First-principles data

At the PBEsol ΔSCF on HSE06 geometries level, an As atom (bonded to 1 Al at 2.42 Å, 1 Ga at 2.45 Å and 1 In at 2.62 Å; 4.9 Å from the defect's centre; 0.7 Å into the In0.5Ga0.5As from the interface) at an O vacancy (charge 0; 1.0 Å into the amorphous Al2O3 from the interface) in a stack of Al₂O₃-covered, arsenic-terminated In₀.₅Ga₀.₅As(001) (remark: atoms' shifts narrowly missed their lab check; one small model of the interface; the alloy is an ordered stand-in; includes a wider rearrangement of the stack) shows a core-level As 3d binding-energy shift (relative to the mean line inside the In0.5Ga0.5As without the defect) of -0.40 eV, an initial-state part of the As 3d shift (relative to the mean line inside the In0.5Ga0.5As without the defect) of -0.49 eV and a final-state (screening) part of the As 3d shift (relative to the mean line inside the In0.5Ga0.5As without the defect) of 0.09 eV.
According to HSE06 ΔSCF on r²SCAN geometries, the Ta_Ga defect in CuAu-type InGaAs₂ (In and Ga in alternate (001) planes (the real alloy is mostly random), charge +2, atom: As with 1 Ta at 2.47 Å, 1 Ga at 2.56 Å and 2 In at 2.70 Å, 2.5 Å from the defect) (remark: such values missed their lab check; one k-point can split like atoms by about 0.3 eV) has a core-level As 3d binding-energy shift (relative to the perfect crystal) of 0.53 eV.
At the PBEsol ΔSCF on r²SCAN geometries level, the Ga_As–Be_Ga center in zinc blende GaAs (charge -1, atom: As with 1 Be at 2.21 Å and 3 Ga at 2.46 to 2.47 Å, 2.2 Å from the defect) (remark: such values missed their lab check; one k-point can split like atoms by about 0.3 eV) shows a core-level As 3d binding-energy shift (relative to the perfect crystal) of -0.28 eV.